With HSE06, on the structure from r2SCAN, of the electrons alone, at long wavelengths, we obtain for monoclinic GdAlNb2O6 [C2] a birefringence in HSE06 of 0.809 and a refractive index in HSE06 of 2.530. Calculations on rhombohedral cadmium titanate [R3c] with HSE06, on the structure from r2SCAN, of the electrons alone, at long wavelengths yield a birefringence in HSE06 of 0.148 and a refractive index in HSE06 of 2.268. Calculations on monoclinic silica [C2/m] with HSE06, on the structure from r2SCAN, of the electrons alone, at long wavelengths yield a birefringence in HSE06 of 0.229 and a refractive index in HSE06 of 1.509. In the lab, SiO2 (phase not stated) shows a size of the birefringence of 0.009. In the lab, SiO2 (quartz, P3121) shows a refractive index of 1.553 (at 589.3 nm, 293 K). Calculations on orthorhombic-I HfO2 [Pbca] with HSE06, on the structure from r2SCAN, of the electrons alone, at long wavelengths yield a birefringence in HSE06 of 0.046 and a refractive index in HSE06 of 2.108. In the lab, HfO2 (phase not stated) shows a refractive index of 1.95 (infrared). Calculations on LiSr2InB4O10 [P21/c] with HSE06, on the structure from r2SCAN, of the electrons alone, at long wavelengths yield a birefringence in HSE06 of 0.093 and a refractive index in HSE06 of 1.686. With HSE06, on the structure from r2SCAN+rVV10, of the electrons alone, at long wavelengths, we obtain for rhombohedral HfGeS3 [R3c] a birefringence in HSE06 of 0.182 and a refractive index in HSE06 of 3.190. With HSE06, on the structure from r2SCAN, of the electrons alone, at long wavelengths, we obtain for cubic gallium nitride [Pm-3n] a birefringence in HSE06 of 0.000 and a refractive index in HSE06 of 2.080. As measured, GaN (wurtzite, P63mc) has a refractive index of 2.6 (at 360 nm, near band-gap wavelength). Calculations on rhombohedral La3SnO6 [R-3] with HSE06, on the structure from r2SCAN, of the electrons alone, at long wavelengths yield a birefringence in HSE06 of 0.038 and a refractive index in HSE06 of 2.006. Calculations on PtGeSe [P213] with HSE06, on the structure from r2SCAN+rVV10, of the electrons alone, at long wavelengths yield a birefringence in HSE06 of 0.000 and a refractive index in HSE06 of 4.286. Calculations on rhombohedral germanium telluride with HSE06, on the structure from r2SCAN+rVV10, of the electrons alone, at long wavelengths yield a birefringence in HSE06 of 0.640 and a refractive index in HSE06 of 5.637. When it is measured, the refractive index is 6 (polycrystal, 298 K, zero-frequency limit, electronic part only). With HSE06, on the structure from r2SCAN, of the electrons alone, at long wavelengths, we obtain for Ti2SnO6 [Pbcn] a birefringence in HSE06 of 0.093 and a refractive index in HSE06 of 2.277. Calculations on orthorhombic TiTeSe2O8 [Ibca] with HSE06, on the structure from r2SCAN+rVV10, of the electrons alone, at long wavelengths yield a birefringence in HSE06 of 0.060 and a refractive index in HSE06 of 2.159. With HSE06, on the structure from r2SCAN, of the electrons alone, at long wavelengths, we obtain for Gd2Ti2O7 [Fd-3m] a birefringence in HSE06 of 0.000 and a refractive index in HSE06 of 2.233. Experiment gives Gd2Ti2O7 (Fd-3m) a refractive index of 2.34 (film, approximate). With HSE06, on the structure from r2SCAN, of the electrons alone, at long wavelengths, we obtain for orthorhombic calcium titanate [Pnma] a birefringence in HSE06 of 0.009 and a refractive index in HSE06 of 2.247. As measured, CaTiO3 (Pnma) has a size of the birefringence of 0.017 (perovskite, at 589 nm) and a refractive index of 2.34 (perovskite, at 589 nm). Calculations on orthorhombic Pb3Hf2S7 [Cmc2_1] with HSE06, on the structure from r2SCAN+rVV10, of the electrons alone, at long wavelengths yield a birefringence in HSE06 of 0.047 and a refractive index in HSE06 of 2.906. With HSE06, on the structure from r2SCAN+rVV10, of the electrons alone, at long wavelengths, we obtain for orthorhombic LiPtSbS3 [P2_12_12_1] a birefringence in HSE06 of 0.273 and a refractive index in HSE06 of 2.971. With HSE06, on the structure from r2SCAN, of the electrons alone, at long wavelengths, we obtain for rhombohedral Sr2ZrTi(BO3)4 [R-3] a birefringence in HSE06 of 0.163 and a refractive index in HSE06 of 1.808. Calculations on monoclinic TiSnO4 [Pc] with HSE06, on the structure from r2SCAN, of the electrons alone, at long wavelengths yield a birefringence in HSE06 of 0.024 and a refractive index in HSE06 of 2.169. Calculations on orthorhombic RaZnCl2F2 [Cmc2_1] with HSE06, on the structure from r2SCAN, of the electrons alone, at long wavelengths yield a birefringence in HSE06 of 0.057 and a refractive index in HSE06 of 1.683.